clean (110) surface of RuAl, P atom (in HP; bonded to H, and to 2 Ru of the surface) of reacted PH3 (split into HP (on Ru) and 2 × H (on Ru)), adsorbed at an areal density of 1.00/nm²; r2SCAN ΔSCF on r2SCAN+rVV10 geometries (remark: its lab check passed, but had no case like this; other products may be lower); EB(P 2p3/2) (EF = 0, calibrated to one experimental line) 129.06 eV
the gas-phase dissociation Mo(CO)4(PH3) → Mo(CO)3(PH3) + CO; r2SCAN-D4//ωB97X-D3(BJ) (remark: not checked against measurements); bond dissociation energy at 0 K 1.78 eV
ZrNiH in Cmcm, r2SCAN structure, axes a < c < b; r²SCAN; ballistic-limit conductance per cross-sectional area, current crossing the (111) plane 0.836 ×10¹⁵ S/m²
bare CoSi2(111), ending in a Si-Co-Si trilayer, C atom (bonded to H, N and C, and to Si of the surface) of intact adsorbed pyrrole, coverage 0.91 per nm²; r2SCAN ΔSCF on r2SCAN+rVV10 geometries (remark: not checked against measurements); core-level C 1s binding-energy shift (relative to C bonded to H, N and C in gaseous pyrrole, after adding the adsorbate-free surface's work function) -0.05 eV; initial-state part of the C 1s shift (relative to C bonded to H, N and C in gaseous pyrrole, after adding the adsorbate-free surface's work function) 2.48 eV; final-state (screening) part of the C 1s shift (relative to C bonded to H, N and C in gaseous pyrrole, after adding the adsorbate-free surface's work function) -2.53 eV
α-quartz SiO2, selenium-for-oxygen substitution (Se_O), charge 0, atom: Si with 3 O at 1.61 to 1.62 Å and 1 Se at 2.21 Å, 2.2 Å from the defect; r²SCAN; ground-state q_Bader(Si) 3.06 e; Bader charge difference Δq of Si (defective minus pristine crystal) -0.17 e
gas-phase dissociation GeMe3(OCH2CF3)⁺ → GeMe2(OCH2CF3)⁺ + CH3; ωB97M-V//ωB97X-D3(BJ) (remark: not checked against measurements); dissociation energy at 0 K 0.57 eV
polar Pca2₁ ZrO2 with cation-site fractions of 12.5% Y and 6.25% Mo, zero stress, one Zr26Y4Mo2O64 SQS supercell, coherent switching, oxygen moving across the cation planes, Pbcm pathway; LDA (remark: the same calculation in r2SCAN+rVV10 missed its lab check; real films switch at far lower fields); intrinsic coercive field from the maximum slope of the switching path, forward 16.1 MV/cm; backward-switching intrinsic Ec, from the steepest gradient of the energy–polarization path 16.6 MV/cm
sinoite (Si2ON2), lanthanum-for-silicon substitution (La_Si); DD-RSH-CAM (remark: this charge state isn't settled); La–O nearest-neighbour bond length for charge +3 2.16 Å; La dopant offset from the lattice site at q = +3 2.50 Å; La–O nearest-neighbour bond length for charge +1 2.12 Å; La dopant offset from the lattice site at q = +1 2.00 Å; La–O nearest-neighbour bond length for charge 0 2.11 Å; La dopant offset from the lattice site at q = 0 1.86 Å
amorphous Al2O3/InGa3Zn2O8 bilayer with both layers amorphous, interface-2; HISS (remark: one small model of the interface; the same calculation in HSE06 missed its lab check); ΔEV, EV(a-InGa3Zn2O8) − EV(a-Al2O3) -0.34 eV; conduction band offset (CBO) of amorphous Al2O3 relative to amorphous InGa3Zn2O8, positive if the Al2O3 CBM is higher 3.03 eV
amorphous HfO2 with 6.7 OH/nm², reaction C6H6N* + H* → aniline at a full inhibitor layer of aniline (bound by aniline + OH* → C6H6N* + H2O; 4.2 per nm²), 1.19 nm² periodic slab model; transition-state theory on ωB97M-V//r2SCAN+rVV10 (remark: r2SCAN+rVV10 missed its lab check on layers' densities and losses; a higher saddle may lie on the way; an unconfirmed saddle; one patch of a glass that a learned potential made; with estimated vibrations); forward Arrhenius activation energy at 250 °C 0.71 eV; log10 of the forward rate constant in s⁻¹ at 250 °C 6.6; log10 of the reverse rate constant in s⁻¹ at 250 °C 1.9
the gas-phase reaction EtCpH → cyclo[C(CHCH3)CHCHCHCH] + H2, EtCpH: 1-ethylcyclopentadiene; transition-state theory on r2SCAN-D4//PBE0-D3(BJ) with Lindemann falloff (remark: the same calculation in ωB97M-V missed its lab check on main-group rates); log10 of the rate constant in s⁻¹ at 300 °C in 100 Pa of N2 -19.7
clean (111) surface of rhodium, C atom (in C2H6N; bonded to 3 H and N; one of 2 alike) of reacted Sn(NMe2)4 (split into C6H18N3Sn (on Rh) and C2H6N (on Rh)), adsorbed at an areal density of 1.01/nm²; PBEsol ΔSCF on r2SCAN+rVV10 geometries (remark: its lab check passed, but had no case like this; other products may be lower); EB(C 1s) (EF = 0, calibrated to one experimental line) 285.17 eV
rocksalt (RS) Al0.67Sc0.33N supercell with substitutional doping of 8.33 Mg per 100 cations and 8.33 O per 100 anions, fully relaxed, single Al28Sc16Mg4N44O4 SQS; r2SCAN+rVV10 (remark: this method missed its lab check); ΔE vs. wurtzite (B4) 73.1 meV per formula unit
NH2⁺ formation by elimination of neutral GeCl2(NH2) from gas-phase GeCl2(NH2)2⁺; ωB97M-V//ωB97X-D3(BJ) (remark: not checked against measurements); dissociation energy at 0 K 5.21 eV
the reaction CH3CH(CH2)NCHCNC* → CH3C(CH2)NCHCNC* + H* on Ni-terminated δ-Ni2Si(100) (axes b < a < c); RPBE//rev-vdW-DF2 (remark: not checked against measurements); surface reaction energy ΔE, each adsorbate in its own cell 0.07 eV
reaction CH3CCCCH3* + O* → CH3CCCCH2* + OH* on the Mo(110) surface; rev-vdW-DF2; TS C···H distance (bond cleavage) 1.57 Å; H-O separation at the saddle point for the nascent bond 1.20 Å; rigid-slab imaginary frequency at the first-order saddle point, given as a positive number 1301 cm^-1; total net Bader charge of the adsorbed species in the TS geometry -2.48 e; ZPVE correction to the forward barrier height -0.14 eV
sublimation 1/2 La2(C4H14NSi2)6(s) → LaC12H42N3Si6(g) (C4H14NSi2 has SMILES C[SiH](C)[N-][SiH](C)C), molecular crystal, SG P-1, 2 f.u./primitive cell; PBE0-D4//rev-vdW-DF2 (remark: the same calculation in rev-vdW-DF2 missed its lab check on differences between like compounds); electronic energy change on sublimation (no vibrational terms) 170.5 kJ mol⁻¹; Δ_subH at 298 K 163.7 kJ mol⁻¹
gas-phase dissociative ionization e⁻ + ZnEtI → ZnEt⁺ + I + 2 e⁻; CCSD(T)//ωB97X-D3(BJ) (remark: not checked against measurements); thermochemical threshold at 0 K 10.42 eV
CH2OH adsorbed on Mo/Si-terminated tetragonal MoSi2(110); optB88-vdW//rev-vdW-DF2 (remark: the same calculation in rev-vdW-DF2 missed its lab check); formation energy referenced to gas-phase CH4, H2O and H2 0.93 eV
N on O's site in amorphous In-Ga-Zn oxide (In:Ga:Zn = 1:4:1), at an O site originally bonded to Ga at 1.82 Å, Zn at 1.96 Å, In at 2.08 Å, Fermi level at the conduction band minimum, against ½N2 and ½O2; HISS (remark: a learned potential made the glass; not checked against measurements, and a related check on crystals missed; one site in one model); energy of formation for charge state +1 6.35 eV; energy of formation for charge state -1 3.82 eV
atomic F adsorbed on clean Cu(110), areal density of adsorbates: 0.93 nm⁻²; rev-vdW-DF2 (remark: the same calculation in r2SCAN+rVV10 missed its lab check); adsorption energy, defined as E(adsorbate/surface) − E(surface) − E(free adsorbate) -4.38 eV; energy of adsorption from half an isolated F2 molecule -3.20 eV
Al-terminated θ-CuAl2(110) / 4 atomic planes of rock-salt TiN(001) / Al-terminated θ-CuAl2(110) junction, bottom-to-top order, 5:12:5 commensurate interface supercell (surface cells per layer), max. strain 2.8%, layer-to-layer twist of close-packed rows 16°, then 16°; r2SCAN + Landauer transport (remark: this method missed its lab check on sharp joins of pure metals; an idealized interface; may not be converged; a lower structure may exist); areal resistance 3.13 fΩ m²; average probability of electron reflection 73.7 %; specific Landauer conductance (per unit area) 0.2351 ×10¹⁵ S/m²
gas-phase dissociative electron attachment e⁻ + Hdmae → (CH3)2NCHCH2OH⁻ + H, parent molecule: 2-dimethylaminoethanol; B2GP-PLYP-D3(BJ)//ωB97X-D3(BJ) (remark: not checked against measurements); thermochemical threshold at 0 K 3.59 eV
diamond-cubic Ge, substitutional gold impurity (Au_Ge), net spin moment: 0 μB for charge -1, 1 μB for charge -2; HSE06 (remark: the spin is unsure; such energies were too low in their lab check); vertical luminescence energy for conduction-band electron capture, initial defect charge -1 0.06 eV; E_opt (vertical), electron photoionization to the conduction band from charge -2 0.23 eV; vertical luminescence energy for valence-band hole capture, initial defect charge -2 0.56 eV; vertical photoionisation energy for hole release from charge state -1 0.73 eV
amorphous InGaZnO4 quenched at 3 K/ps, H atom (neighbours Zn at 1.70 Å (which has 4 O), In at 1.82 Å (4 O); nearest O at 2.44 and 2.82 Å) at an O vacancy holding one H (charge 0; as H on metal; the missing O was bonded to 2 In, 1 Ga and 1 Zn; nearest metals In at 1.6 Å, Ga at 2.3 Å, Zn at 2.3 Å, In at 2.4 Å and Ga at 3.4 Å); HSE06 on r2SCAN geometries (remark: not checked against measurements; a learned potential made the glass; it may ionize in a larger cell; this form is never the stable one in HSE06); isotropic ¹H HFCC 97 MHz; principal value of A(¹H) with the smallest magnitude 92.0 MHz; intermediate-magnitude principal value of the ¹H hyperfine tensor 92.0 MHz; principal value of A(¹H) with the largest magnitude 106 MHz
CH3N(CH3)CH2CN(CH3)CH3(ads) → CH3N(CH2)CH2CN(CH3)CH3(ads) + H(ads) on the Co(0001) surface; RPBE//rev-vdW-DF2 (remark: not checked against measurements); surface reaction energy ΔE, each adsorbate in its own cell 0.22 eV
twofold-coordinated N with a dangling bond (bonded to two Si) near the Si2N2O/Si(001) interface, 4.6 Å deep in amorphous Si2N2O measured from interface 1, Fermi level at the VBM of Si, H2 molecules as reservoir; r²SCAN (remark: one site in one model; not checked against measurements); ΔEf (q = -1) from the H-terminated site 1.71 eV
transition state of the gas-phase reaction Si(CH3)2(N(CH3)2)2 + SiH(NH2)3 → SiH(CH3)2(N(CH3)2) + Si(NH2)3(N(CH3)2), singlet path; second reactant: a molecular model of a hydride on nitride; surface modeled: silicon nitride; ωB97X-D3(BJ); breaking silicon–nitrogen bond distance 2.14 Å; Mayer bond order of the scissile silicon–nitrogen bond 0.47; breaking silicon–hydrogen bond distance 1.97 Å; Mayer bond order of the scissile silicon–hydrogen bond 0.17; distance between the Si and H atoms of the bond being made 1.55 Å; forming-bond Si-H Mayer BO 0.68
Nb2O5 (amorphous), reaction Nb-O + H2O → Nb-OH + H-O of one molecule with one Nb-O bond, for one representative 2 Å Nb–O bond, attacked Nb coordinated by 6 O, leaving O by 2 Nb, Nb–O–Nb angle 163°; PBE0-D3(BJ) on r2SCAN+rVV10 geometries (remark: a learned potential made the glass; the attacked bond doesn't fully break); theoretical zone-center band gap of the transition-state supercell 4.97 eV; theoretical band gap Eg of the simulation cell (Γ point, product) 4.95 eV
amorphous In-Ga-Zn oxide (In:Ga:Zn = 3:1:1), O atom (bonded to 1 In, 1 Ga and 1 Zn; 3.54 Å from the defect) at an O vacancy holding one H (charge +1; as H on metal; the missing O was bonded to 2 In and 2 Zn; nearest metals Zn at 1.8 Å, In at 2.2 Å, Zn at 2.6 Å, In at 3.1 Å and Ga at 3.1 Å); HSE06 on r2SCAN geometries (remark: such values missed their lab check; a learned potential made the glass); oxygen-17 quadrupolar coupling C_Q -2.89 MHz
free-standing (101) slab of polar orthorhombic (Pca21) ZrO2 with 8 cation layers, polar along c, unpassivated, lateral cell optimized, areas and face polarities as cut; r2SCAN+rVV10 (remark: not checked against measurements; the film left that phase as it relaxed, and what it became depends on the search); mean Bader charge of the cations in cation layer 7 from the face the polarization points toward 2.66 e; mean Bader charge of the cations in cation layer 8 from the face the polarization points toward 2.62 e
interstitial O2 in a-InGaZnO with In:Ga:Zn = 1:1:2, void-adjacent site where it sits as triplet O2 in charge state 0, neither O bonded to a metal, EF at the CBM, relative to O2 gas; HSE06 (remark: a learned potential made the glass; not checked against measurements, and a related check on crystals missed; without dispersion; one site in one model; includes a lasting rearrangement of the glass); energy of formation for charge state -2 -0.74 eV